## SiH3N(C(CH3)(NCH(CH3)2))(CH(CH3)2) adsorbate on the (0001) face of cobalt
optB88-vdW//rev-vdW-DF2 results
remark: the same calculation in rev-vdW-DF2 missed its lab check; some starts fell apart, so it may be short-lived
E_ads (negative if bound): -0.71 eV
ΔE_form (ref. CH4(g), NH3(g), SiH4(g), H2(g)): 5.65 eV

## second transition state for Si-N bond cleavage in the silicon nitride cluster model Si(NH2)2F-NHSiH3 by H3PO4 in water, 4 further explicit waters, etchant at 1 mol/L, associative path; at this point: 2 H transfers
ωB97M-V/SMD//B3LYP-D4 results
WBI(Si–N_leaving): 0.77
net atomic charge of the silicon centre from intrinsic atomic orbitals: 1.82 e
IAO partial charge of the leaving nitrogen atom: -1.16 e

## amorphous oxide of In and Zn in the atomic ratio 2:1, O atom (bonded to 3 In and 1 Zn; 3.02 Å from the defect) at an O vacancy holding one H (charge +1; as H on metal; the missing O was bonded to 3 In and 1 Zn; nearest metals Zn at 1.8 Å, In at 2.1 Å, In at 2.3 Å, In at 2.6 Å and In at 3.4 Å)
DFT (r2SCAN) results
remark: not checked against measurements; a learned potential made the glass; without the cell's charged background, about 0.2 eV higher per unit of positive charge; with the core hole its sign may differ
initial-state contribution to the O 1s binding energy shift from the average over O atoms in the defect-free film: -0.12 eV
ΔEB(O 1s, initial state) with respect to the same site in the defect-free cell: -0.03 eV

## Al(N(CH3)2)2(acac)* dissociation into Al(N(CH3)2)2* and acac* on Al/Ni-terminated NiAl(110), acac: acetylacetonate
harmonic transition-state theory on optB88-vdW//rev-vdW-DF2 results
remark: the same calculation in rev-vdW-DF2 missed its lab check on barriers; the saddle has no imaginary mode on a rigid slab; the barrier may be too low, as DFT didn't follow the whole path; the saddle is mainly another motion than the bond's breaking
decadic logarithm of the forward rate coefficient in s⁻¹ at 200 °C: 1.0
decadic logarithm of the forward rate coefficient in s⁻¹ at 300 °C: 3.2
decadic logarithm of the forward rate coefficient in s⁻¹ at 400 °C: 4.8
log10 kb (s⁻¹ per site, unit coverages) at 300 °C: 7.3
log10 γ at 300 °C, γ = reaction probability per gas-surface collision: 0.0

## untwisted double-layer WS2 with staggered AbA BcB stacking order, sites lettered from the bottom, anions in capitals, doped by two symmetric gates, carriers at 300 K, atoms held fixed, steps are vacuum above minus below, each extrapolated to the plane midway between the outermost atoms
DFT-LDA results
remark: the same calculation in r2SCAN+rVV10 missed its lab check
Δφ (3×10¹³ holes/cm²): -63.6 mV
Δφ (1×10¹³ holes/cm²): -74.3 mV
Δφ (0.3×10¹³ holes/cm²): -78.5 mV
step in electrostatic potential with no mobile charge carriers: -80.4 mV
potential step ΔV at 0.3×10¹³ cm⁻² electron doping: -74.6 mV
potential step ΔV at 1×10¹³ cm⁻² electron doping: -62.8 mV

## appearance of F⁺ from gaseous C3F6 under electron impact (co-products: CF2CFCF2 + 2 e⁻), parent molecule: hexafluoropropene
ωB97M-V//ωB97X-D3(BJ) results
thermochemical onset at 0 K: 22.47 eV

## gas-phase reaction GaCl(NH2)2 → Ga(NH2)2 + Cl
PBE0-D3(BJ) results
remark: not checked against measurements
reaction enthalpy for bond cleavage at 298 K: 438.3 kJ mol⁻¹
reaction entropy at a temperature of 298 K and a pressure of 1 bar: 128 J/(mol K)

## amorphous oxide of In and Ga in the atomic ratio 3:1, O atom (neighbours In at 2.07 Å (which has 6 O), In at 2.15 Å (6 O), In at 2.26 Å (6 O)), defect-free, quenched sample 2
r2SCAN ΔSCF results
remark: not checked against measurements; a learned potential made the glass
O 1s chemical shift in binding energy, referenced to the average of all O sites in the defect-free film: -0.73 eV